DFT results

Task: estimate the r2SCAN ΔSCF on r2SCAN+rVV10 geometries result for an S atom (in F3S; bonded to 3 F, and to Ru of the surface) of reacted SF6 (split into F3S (on Ru) and 3 × F (on Ru)) on Ru(0001) (clean surface) (coverage 0.99 × 10¹⁴ cm⁻²) (remark: not checked against measurements; other products may be lower).
Answer: core-level S 2p3/2 binding-energy shift (relative to S bonded to 6 F in gaseous SF6, after adding the adsorbate-free surface's work function) -7.86 eV, initial-state part of the S 2p3/2 shift (relative to S bonded to 6 F in gaseous SF6, after adding the adsorbate-free surface's work function) -3.60 eV and final-state (screening) part of the S 2p3/2 shift (relative to S bonded to 6 F in gaseous SF6, after adding the adsorbate-free surface's work function) -4.26 eV